monoclinic TaSc2C2 (space group C2/c, monoclinic), -3% equibiaxial strain in (001) / r2SCAN+SOC / calculated band gap: 0.00 eV